compound; symmetry; theory; remark; magnetization M [Bohr magnetons per atom]
Fe(SCN)2; No. 12; r2SCAN+rVV10; -; 0.00
PbBiSbTe4; R3m; DFT (r2SCAN); -; 0.00
FeGe2I6; No. 12; r2SCAN+rVV10; -; 0.44
CrTiN2; No. 141; DFT (r2SCAN); -; 0.56
MnHfN2; No. 13; DFT (r2SCAN); -; 0.00
KHg(CN)3; No. 4; r2SCAN+rVV10; -; 0.00
TlCaBr3; No. 62; DFT (r2SCAN); -; 0.00
CrMoO4; C2/m; DFT (r2SCAN); -; 0.00
CdNiCo3O8; No. 166; r2SCAN+U; the magnetic order is undecided; 0.08
CaYO2(NO2); No. 35; hybrid DFT (HSE06); -; 0.00
GdAgGe; No. 186; DFT (r2SCAN); -; 0.00
MnThTe3; Cmcm; DFT (r2SCAN); -; 0.00
KTiO2; No. 166; r2SCAN+U; -; 0.00
RbSiF5; No. 33; DFT (r2SCAN); -; 0.00
LiRu2ZnP2; No. 99; DFT (r2SCAN); -; 0.00
Ba2CoNbO6; No. 225; DFT (r2SCAN); -; 0.00
Li4Ag2In; No. 12; DFT (PBEsol); -; 0.00
GdGa2; No. 191; DFT (PBE); -; 0.00
Li2SrOs2O7; No. 139; DFT (r2SCAN); -; 0.00
Ta5Ni2Ge3; No. 127; DFT (r2SCAN); -; 0.00
HgF2; No. 140; DFT (PBE); -; 0.00
W2Ge; No. 140; DFT (r2SCAN); -; 0.00
TaW2N2; P63/mmc; DFT (r2SCAN); -; 0.00
Cs3CuO3; No. 63; DFT (r2SCAN); -; 0.00
Nb4VSi3; I4/mcm; DFT (r2SCAN); -; 0.00
CdFeO3; Pnma; DFT (r2SCAN); -; 0.00
LuCuS2; P21/c; DFT (r2SCAN); -; 0.00
KAl2PS6; No. 97; DFT (r2SCAN); -; 0.00
Ca7YIr2; No. 227; DFT (PBE); -; 0.00
RuInGa2; No. 31; DFT (r2SCAN); -; 0.00
TlAl3Te5; No. 160; DFT (r2SCAN); -; 0.00
Li3RuCu3; No. 147; DFT (r2SCAN); the magnetic order is undecided; 0.00